DFT results

Crystal & Case & Functional & Remark & ΔBE(Al 2p3/2) vs. the substrate peak [eV] & Al 2p3/2 initial-state shift vs. the substrate line [eV] & Al 2p3/2 final-state shift vs. the substrate line [eV] \\
\hline
amorphous Al$_{2}$O$_{3}$ surface at a coverage of 7.2 F atoms per nm² & surface Al atom (bonded to F and 3 O, and to Cl of the adsorbate; 3.5 Å below the adsorbate-free surface's top heavy atom) beside intact adsorbed TaCl5, adsorption density 0.90 nm⁻² & r²SCAN ΔSCF on r²SCAN+rVV10 geometries & its lab check passed, but had no case like this; one small patch, and a learned potential made the glass; the surface is metastable, as it has a lower form; a bond of the surface opens & 0.27 & 0.42 & -0.15 \\